Calculated properties

Calculations on NaRbNbSe2 (space group P3m1, #156) with DFT-LDA yield an electronic DOS in a window of about ±0.2 eV centered on the Fermi energy of 0.543 states/eV per atom.
With SCAN, we obtain for Sn2Si3CGe4 (space group Imm2, #44) an electronic DOS in a window of about ±0.2 eV centered on the Fermi energy of 0.097 states/eV per atom.
Calculations on SrNiOTe (space group Cmcm, #63) (at 6 GPa) with r2SCAN+SOC (remark: doubtful: the average over energy may be far from the value at the Fermi level itself, and can even change the other way) yield an electronic DOS in a window of about ±0.2 eV centered on the Fermi energy of 0.275 states/eV per atom.
Calculations on ZrCr3N4 (space group Cmmm, #65) with GGA-PBEsol (remark: doubtful) yield an electronic DOS in a window of about ±0.2 eV centered on the Fermi energy of 0.514 states/eV per atom and a spin polarization near the Fermi level of 43.61 %.